When an isolated Cu adatom on Ru(0001) with 25% Cr in the top layer is calculated with DFT (PBEsol) (remark: the same calculation in r2SCAN+rVV10 missed its lab check on metal adatoms; the added element's arrangement is assumed), the adsorption energy relative to the free atom (negative = bound) is -3.679 eV.

We ran RPBE on an isolated Mo adatom on Cu(111) with 25% Pd in the top layer (remark: the same calculation in r2SCAN+rVV10 missed its lab check on metal adatoms; the added element's arrangement is assumed) and found that its adsorption energy relative to the free atom (negative = bound) is -2.048 eV.

When a single Cu adatom on Mo(110) covered by one pseudomorphic W layer is calculated with r2SCAN+rVV10 (remark: this method missed its lab check on metal adatoms; the added element's arrangement is assumed), the adsorption energy relative to the free atom (negative = bound) is -3.977 eV.

When a single Cu adatom on Co(0001) with Sb in a quarter of its top layer is calculated with RPBE (remark: the same calculation in r2SCAN+rVV10 missed its lab check on metal adatoms; the added element's arrangement is assumed), the adsorption energy relative to the free atom (negative = bound) is -2.185 eV.

When a single Ru adatom on Ta(100) is calculated with RPBE (remark: the same calculation in r2SCAN+rVV10 missed its lab check on metal adatoms), the adsorption energy relative to the free atom (negative = bound) is -7.146 eV.

When a single Pb adatom on monolayer MoS2 is calculated with HSE06+D3(BJ)//r2SCAN+rVV10 (remark: the same calculation in r2SCAN+rVV10 missed its lab check on metal adatoms), the adsorption energy relative to the free atom (negative = bound) is -1.310 eV.

When a single Mo adatom on bare tetragonal W2N(001), of the β-Mo2N type is calculated with RPBE (remark: the same calculation in r2SCAN+rVV10 missed its lab check on metal adatoms; the adatom is metastable, as it's lower once it enters or rearranges the surface; the surface is metastable, as it has a lower form), the adsorption energy relative to the free atom (negative = bound) is -3.818 eV.

We ran RPBE on a single Ir adatom on Ir(111) with a 3:1 Ir:Sn mixed surface layer (remark: the same calculation in r2SCAN+rVV10 missed its lab check on metal adatoms; the added element's arrangement is assumed) and found that its adsorption energy relative to the free atom (negative = bound) is -4.372 eV.

We ran HSE06+D3(BJ)//r2SCAN+rVV10 on a single Mo adatom on diamond(111), with one H on each top C atom (remark: the same calculation in r2SCAN+rVV10 missed its lab check on metal adatoms; the adatom is metastable, as it's lower once it enters or rearranges the surface; it has partly or wholly broken a bond of the surface) and found that its adsorption energy relative to the free atom (negative = bound) is -0.401 eV.

We ran r2SCAN+rVV10 on a lone Ir adatom on TiN(111) with O filling all the sites that the next N layer would occupy (remark: this method missed its lab check on metal adatoms; the adatom is metastable, as it's lower once it enters or rearranges the surface; an idealized termination) and found that its adsorption energy relative to the free atom (negative = bound) is -2.820 eV.

When an individual Mo atom on the (110) surface of Fe is calculated with r2SCAN+rVV10 (remark: this method missed its lab check on metal adatoms; functionals disagree on its spin), the adsorption energy relative to the free atom (negative = bound) is -4.494 eV.

We ran r2SCAN+rVV10 on one W ad-atom on W(110) covered by 1.0 ML of pseudomorphic Ag (remark: this method missed its lab check on metal adatoms; the clean slab's structure differs between functionals; the added element's arrangement is assumed) and found that its adsorption energy relative to the free atom (negative = bound) is -2.932 eV.